Computed values

Formula	System	Method	Remark	Distance from W to its nearest bonded Cl neighbour [Å]	Length of the longest tungsten–chlorine bond [Å]	Minimum adsorbate–substrate bond length d(W–O) [Å]	W-O bond length to surface (max) [Å]	Height along the surface normal, measured from the adsorbate-free slab's topmost heavy atom [Å]
hydroxylated monoclinic HfO2(-111), with 2.3 terminal OH and 2.3 bridging OH per nm²	W atom (in Cl4W; bonded to 4 Cl, and to 2 O of the surface) of the adsorbed product of the step O-H* + WCl5 → O-WCl4* + HCl, coverage 0.76 per nm²	r2SCAN+rVV10	the product may have lower forms	2.30	2.64	1.70	2.06	0.9